Compound; Symmetry; Case; Method; Result
InBiS3; Pnma; absolute temperature 300 K; r2SCAN+rVV10; "median speed (heat carriers along the best direction) 1.3 km/s; median lifetime (heat carriers along the best direction) 9.1 ps"
SnGeTe3; P-31m; absolute temperature 600 K; r2SCAN+rVV10; "median speed (heat carriers along the worst direction) 0.83 km/s; median lifetime (heat carriers along the worst direction) 13 ps"
dibismuth tritelluride; R3m; absolute temperature 300 K; r2SCAN+rVV10; "median speed (heat carriers along the best direction) 1.1 km/s; median lifetime (heat carriers along the best direction) 29 ps"
AlPdRbF6; Pnma; absolute temperature 300 K; DFT (r2SCAN); "median speed (heat carriers along the best direction) 1.8 km/s; median lifetime (heat carriers along the best direction) 0.51 ps"
BaB2Se4; Cc; absolute temperature 300 K; r2SCAN+rVV10; "median speed (heat carriers along the worst direction) 1.6 km/s; median lifetime (heat carriers along the worst direction) 10 ps"
Mg2AlO5B; Pbam; absolute temperature 600 K; DFT (r2SCAN); "median speed (heat carriers along the worst direction) 3.9 km/s; median lifetime (heat carriers along the worst direction) 2.5 ps"
IrMnSrO6; P312; absolute temperature 300 K; r2SCAN+U; "median speed (heat carriers along the best direction) 2.1 km/s; median lifetime (heat carriers along the best direction) 11 ps"
CrAlInF6; C2; absolute temperature 300 K; r2SCAN+U; "median speed (heat carriers along the worst direction) 1.2 km/s; median lifetime (heat carriers along the worst direction) 2.4 ps"
antimony selenide iodide; Pnma; absolute temperature 300 K; r2SCAN+rVV10; "median speed (heat carriers along the worst direction) 0.87 km/s; median lifetime (heat carriers along the worst direction) 15 ps"
HfCuKSe2S; Cmcm; absolute temperature 300 K; DFT (r2SCAN); "median speed (heat carriers along the worst direction) 1.4 km/s; median lifetime (heat carriers along the worst direction) 16 ps"
Ca2Ba2SbAsO; I4mm; absolute temperature 300 K; r2SCAN+rVV10; "median speed (heat carriers along the worst direction) 2.0 km/s; median lifetime (heat carriers along the worst direction) 33 ps"
AgMgRhF6; P-31c; at 300 K; DFT (r2SCAN); "median speed (heat carriers along the worst direction) 1.2 km/s; median lifetime (heat carriers along the worst direction) 5.4 ps"
VPt; P4/mmm; at 600 K; DFT (r2SCAN); "median speed (heat carriers along the worst direction) 2.3 km/s; median lifetime (heat carriers along the worst direction) 14 ps"
SnMn2S6; C2/m; absolute temperature 300 K; r2SCAN+rVV10; "median speed (heat carriers along the worst direction) 1.5 km/s; median lifetime (heat carriers along the worst direction) 63 ps"
InSiS3; P-31m; at 300 K; r2SCAN+rVV10; "median speed (heat carriers along the worst direction) 1.8 km/s; median lifetime (heat carriers along the worst direction) 52 ps"
MnSbSe2Br; Pnma; absolute temperature 300 K; r2SCAN+rVV10; "median speed (heat carriers along the best direction) 1.3 km/s; median lifetime (heat carriers along the best direction) 6.7 ps"
MgBi2Se4; R-3m; absolute temperature 300 K; r2SCAN+rVV10; "median speed (heat carriers along the worst direction) 1.6 km/s; median lifetime (heat carriers along the worst direction) 110 ps"
SnGe2As3; C2/m; absolute temperature 300 K; r2SCAN+rVV10; "median speed (heat carriers along the worst direction) 0.92 km/s; median lifetime (heat carriers along the worst direction) 66 ps"
Ho2BaO4; Pnma; absolute temperature 300 K; DFT (r2SCAN); "median speed (heat carriers along the best direction) 2.0 km/s; median lifetime (heat carriers along the best direction) 7.5 ps"
FeCuSr2O3S; P4/nmm; absolute temperature 300 K; DFT (r2SCAN); "median speed (heat carriers along the best direction) 1.9 km/s; median lifetime (heat carriers along the best direction) 2.0 ps"
MgCu2O4; I41/amd; absolute temperature 600 K; DFT (r2SCAN); "median speed (heat carriers along the worst direction) 2.0 km/s; median lifetime (heat carriers along the worst direction) 12 ps"
ScCoCsSe3; Cmcm; absolute temperature 300 K; r2SCAN+rVV10; "median speed (heat carriers along the worst direction) 1.4 km/s; median lifetime (heat carriers along the worst direction) 13 ps"
cupric tungstate; P-1; absolute temperature 300 K; DFT (r2SCAN); "median speed (heat carriers along the best direction) 2.1 km/s; median lifetime (heat carriers along the best direction) 14 ps"
ScMnBa2Te5; Cmc21; absolute temperature 300 K; r2SCAN+rVV10; "median speed (heat carriers along the worst direction) 0.83 km/s; median lifetime (heat carriers along the worst direction) 16 ps"